MoO2F2* on Mo(111)
functional: detailed balance with unit sticking on r2SCAN+rVV10//rev-vdW-DF2
remark: the same calculation in rev-vdW-DF2 missed its lab check on binding energies
log10 of the desorption rate constant in s⁻¹ (200 °C): -46.9
log10 of the desorption rate constant in s⁻¹ (300 °C): -35.6
log10 of the desorption rate constant in s⁻¹ (400 °C): -27.6

clean Ru(0001) vs. amorphous SiO2 with 4.1 OH/nm², initial uptake of bis(ethylcyclopentadienyl)ruthenium after the inhibitor (dimethylamino)trimethylsilane (100 Pa; a full layer wherever it stays), p_precursor = 10 Pa
functional: transition-state theory on optB88-vdW//r2SCAN+rVV10 (no better than guessing on published processes)
remark: r2SCAN+rVV10 missed its lab check on sticking probabilities; first steps on ideal surfaces, not a film's selectivity; one patch of a glass that a learned potential made; the slab has a lower form; this approach missed its lab check on selectivity; uptake on Ru(0001) is rough; uptake on SiO2 may be too high
log10 of the uptake rate on Ru(0001) over that on SiO2 (150 °C): 43.2
log10 of the uptake rate on Ru(0001) over that on SiO2 (250 °C): 35.2